Simulation summary

Calculations on FeMo2 [#164] (P-3m1-ordered, unlike-pair fraction 67%) with PBEsol yield an electronic DOS in a window of about ±0.4 eV centered on the Fermi energy of 0.953 states/eV per atom, a spin polarisation in the vicinity of the Fermi level of 23.71 % and a maximum local spin moment of 1.912 μ_B.

With WC, we obtain for orthorhombic Co2P (remark: doubtful) an electronic DOS in a window of about ±0.4 eV centered on the Fermi energy of 0.922 states/eV per atom.

Calculations on CoNi3Si8 [#123] with WC yield an electronic DOS in a window of about ±0.4 eV centered on the Fermi energy of 0.215 states/eV per atom.

Calculations on Ti8Al4CN3 [P-3m1] (-1% biaxial strain in the (0001) plane) with PBEsol yield an electronic DOS in a window of about ±0.4 eV centered on the Fermi energy of 0.436 states/eV per atom, an E_strained − E_unstrained of 2.703 meV per atom and a mean in-plane normal stress in the tension-positive convention of -3.481 GPa.